Calculations on a neutral N vacancy (site 2 of 5) in Ta3W5C3N5 [Pm] (32-atom cell) with TM yield a DOS near E_F (about ±0.4 eV) of 0.418 states/eV per atom. Calculations on Ni substituting for Ir (next to 3 Al and 6 Th) in ThIrAl [P31m] (1 in 9) with HSE06 yield a ΔE_sub of 1.29 eV. With PBEsol, we obtain for a Cd dopant on a Gd site (Cd_Gd) (site 2 of 2) in C-type Gd2O3 (1 in 16) a ΔE_sub of 7.67 eV. Calculations on a S dopant on a Br site (S_Br) in a sheet of LaBr2 (1 in 24) with PBEsol yield a ΔE_sub of -0.10 eV. Calculations on a nanosheet of Ga6Se5S [Cm, #8] (2 layers) with rVV10 (remark: doubtful) yield a directionally averaged hole effective mass (harmonic mean) of 2.304 m_0. Calculations on a neutral Ga antisite on the Pt site (Ga_Pt) in Hf4PtGa3 [Pmm2, #25] (32-atom cell) with LDA yield a DOS near E_F (about ±0.4 eV) of 0.624 states/eV per atom. With HSE06, we obtain for Mg12B23C [C2, #5] (middle pair) a DOS near E_F (about ±0.4 eV) of 0.167 states/eV per atom. Calculations on Sr2PtNi3Sb4 [P-4m2, #115] with r2SCAN yield a lattice parameter a of 4.549 Å and a lattice constant c of 10.28 Å. With rMS-RPBEl, we obtain for the (010) face of Ga4Se3Te3 [Cm, #8] (8.1 Å film) an IP of 5.49 eV. With DD-RSH-CAM, we obtain for Cs2MnZnF6 [Fm-3m, #225] a calculated largest spacing between adjacent energy levels near the Fermi level of 8.879 eV, a calculated HOMO-LUMO energy gap ΔE_HL of 8.879 eV and a largest single-site spin moment (m_max) of 4.599 μB. With r2SCAN, we obtain for Ca2Pt3PdZn4 [P-4m2, #115] a DOS near E_F (about ±0.4 eV) of 0.299 states/eV per atom. Calculations on the (110) face of RuFe2Al3 [P4/mmm, #123] (4.1 Å film) with PBEsol yield a work function φ of 4.69 eV. Calculations on Bi substituting for Pt in L12 TiPt3 [Pm-3m] (1 in 24) with MACE-MPA-0 (machine-learned potential) yield a ΔE_sub of 2.73 eV. With PBEsol, we obtain for HfTa2AlC4 [P1, #1] a V/N of 11.0 Å³/atom. With PBEsol, we obtain for an Au dopant on a Si site (Au_Si) in L21 MnCo2Si (1 in 8) a ΔE_sub of 2.50 eV. With PBEsol, we obtain for a neutral Rh-on-Pu antisite in PuRhGa [P31m] (27-atom cell, from the pure elements) (remark: not the ground state) an E_f of 1.34 eV. Calculations on a neutral Fe vacancy in Ca2FeSbO6 [P21/c] (40-atom cell) with r2SCAN (remark: not the ground state) yield a calculated HOMO-LUMO energy gap ΔE_HL of 0.255 eV. Calculations on a neutral Se vacancy defect (Vac_Se) in HfH2Se2 [P-1, #2] (35-atom cell) with r2SCAN (remark: doubtful) yield a M_tot per cell of 0.332 μB and a largest single-site spin moment (m_max) of 0.037 μB. With HSEsol, we obtain for the (001) face of BaCuAs [P213, #198] (13.2 Å film) a calculated energy gap of 1.30 eV. Calculations on a nanosheet of Sb2Te5 [C2/m, #12] (3 layers) with HSE06+D3(BJ) yield a calculated energy gap of 0.80 eV. Calculations on a neutral Ir vacancy defect (Vac_Ir) in Sr2CaIr [Pnma, #62] (32-atom cell) with OFR2 yield a DOS near E_F (about ±0.4 eV) of 0.638 states/eV per atom. With r2SCAN, we obtain for a neutral S antisite on the Pd site (S_Pd) in PdAgS4 [P2/c, #13] (24-atom cell, from the pure elements) (remark: doubtful: the cell's symmetry or starting geometry may have kept it from a lower structure) an E_f of 1.82 eV. Calculations on an Ir dopant on a Rh site (Ir_Rh) in NbRhPtPd [I-4m2, #119] (11.1% Ir) with HSE06 yield a DOS near E_F (about ±0.4 eV) of 0.446 states/eV per atom. With PBEsol, we obtain for the (010) surface of Sr2SnO2S2 [C2/m] (7.6 Å film) an IP of 4.73 eV. Calculations on K2NaSbCl6 [R3, #146] with HSE06 yield a calculated largest spacing between adjacent energy levels near the Fermi level of 4.173 eV and a calculated HOMO-LUMO energy gap ΔE_HL of 4.173 eV. With r2SCAN, we obtain for InAuSb2 [P3m1, #156] a calculated energy gap of 0.00 eV. With rev-vdW-DF2, we obtain for Li2RuBr6 [R-3, #148] a largest single-site spin moment (m_max) of 1.314 μB. Calculations on LuCoH3 [Cmcm, #63] with MACE-MPA-0 (machine-learned potential) yield a V/N of 8.5 Å³/atom. With HSE03, we obtain for the (10-10) surface of HgZnO2 [R-3m] (5.5 Å film) a calculated energy gap of 0.91 eV. With PET-OMAD-S (machine-learned potential), we obtain for GaB4As4Sb [I-4, #82] an enthalpy of formation of 0.06 eV per atom. Calculations on a neutral Nb vacancy defect (Vac_Nb) (site 6 of 7) in Nb13W3 [Amm2, #38] (32-atom cell) with PBEsol yield a DOS near E_F (about ±0.4 eV) of 1.102 states/eV per atom. With r²SCAN+D4, we obtain for the (11-20) face of Ga2AlBAs4 [R3m, #160] (7.7 Å film) a surface formation energy of 0.73 J m⁻².